free-standing (-111) slab of monoclinic (P21/c) HfO₂ with 6 cation layers, Sm-doped in the first subsurface cation layer, 2 Sm on Hf sites and 1 oxygen vacancy per 44 Å², unpassivated
functional: r2SCAN on r2SCAN+rVV10 geometries
remark: not checked against measurements; includes a move of the O vacancy to the surface
Sm doping energy relative to bixbyite Sm₂O₃ as reactant and monoclinic HfO₂ as product: 0.444 eV per Sm
vacuum-level offset of the doped film minus that of the undoped film (dopant-side face relative to the opposite face): -0.22 eV

free-standing (001) slab of monoclinic (P21/c) Hf₀.₅Zr₀.₅O₂ with 6 cation layers, 2×1 lateral cell, Hf and Zr alternating plane by plane, bare surfaces, 2 Sm on Hf sites and 1 O vacancy per 53 Å² cell, dopants in the middle layers
functional: r2SCAN on r2SCAN+rVV10 geometries
remark: not checked against measurements; includes a rearrangement of a face
Sm doping energy relative to bixbyite Sm₂O₃ as reactant and monoclinic HfO₂ as product: 0.488 eV per Sm